First-principles data

[r2SCAN on HSE06 geometries] Si, nitrogen-gold pair (NSi–AuSi), charge -1, spin 1/2, about Cs symmetry, nucleus: Si with 4 Si at 2.36 to 2.37 Å, 5.9 Å from the atom with the most spin, mean of 2 alike: net spin on the atom (in its Voronoi cell) = 0.035 electrons